formula; symmetry; system; theory; density of states within about 0.2 eV of the Fermi level [states/eV per atom]
Sn3Si2; Imm2; +1% uniaxial strain along [010], other dimensions held; r2SCAN+D3(BJ); 0.037